DFT results

Formula, System, Functional, Remark, Distance from the attacked Si to the leaving O [Å], Distance from the attacked Si to the molecule's Br [Å], Distance from the molecule's Br to the transferred H [Å], Distance from the leaving O to the transferred H [Å]
SiO2 in the amorphous state, "reaction Si-O + HBr → Si-Br + H-O of one molecule with one Si-O bond, encounter complex before reaction at one typical 1.62 Å bond, first shell of attacked Si: 4 O, of departing O: 2 Si, angle at O 128°", r²SCAN+rVV10, a learned potential made the glass, 1.64, 3.66, 1.44, 1.66